Crystal; System; Method; Remark; Result
amorphous In-Ga mixed oxide with a molar In-to-Ga ratio of 2:1; O atom (bonded to 1 In and 3 Ga at 1.89 to 2.16 Å), melt-quench model no. 4, without defects; LAK on r2SCAN geometries; "such values missed their lab check; a learned potential made the glass"; quadrupole coupling C_Q of ¹⁷O 2.55 MHz
MgO; pair made of a F atom occupying an O lattice site and a Ti atom occupying a Mg lattice site, charge +1, spin 1, about C4v symmetry, nucleus: O with 5 Mg at 2.09 to 2.14 Å and 1 Ti at 2.13 Å, 2.13 Å from the atom with the most spin, mean of 4 alike; DD-PBE0 on HSE06 geometries; -; "isotropic ¹⁷O hyperfine coupling a 0.94 MHz; axial ¹⁷O hyperfine coupling b (A∥ = a + 2b) -2.08 MHz; quadrupole coupling eQVzz/h of ¹⁷O 0.35 MHz; net spin on the atom (in its Voronoi cell) 0.034 electrons"
S-doped wurtzite ZnO (8.33% anion substitution); no applied stress or strain, modeled with a Zn48O44S4 cell; r2SCAN+rVV10; not checked against measurements; "lattice constant a 3.268 Å; lattice constant c 5.278 Å"
amorphous In-Ga mixed oxide with a molar In-to-Ga ratio of 1:5; "In atom (bonded to 4 O; 3.30 Å from the defect) at interstitial H (charge -1; as a hydroxyl; nearest metals Ga at 2.5 Å, Ga at 2.5 Å, Ga at 2.6 Å, Ga at 2.6 Å and Ga at 2.9 Å)"; LAK on r2SCAN geometries; "such values missed their lab check, which had only other elements; a learned potential made the glass; metals trap two of the electrons, and in HSE06 such forms are almost never as stable as charge +1; includes a lasting rearrangement of the glass"; quadrupole coupling C_Q of ¹¹⁵In -227 MHz